First-principles data

Formula & Symmetry & Functional & Remark & Result \\
\hline
AgNiCuAl & Pmmm & PET-OMat-S (machine-learned potential) & - & Hill shear modulus 50.63 GPa; VRH Young's modulus 135.0 GPa; Voigt-Reuss-Hill Poisson ratio ν_VRH 0.334; longitudinal sound speed in the polycrystalline material 5.055 km s⁻¹; aggregate shear-wave velocity V_S 2.527 km s⁻¹; Debye temperature (elastic) 354.8 K \\
MoMnFeZn & F-43m & RPA@PBEsol & doubtful: it includes the strain energy of another functional's geometry & enthalpy of formation 0.11 eV per atom \\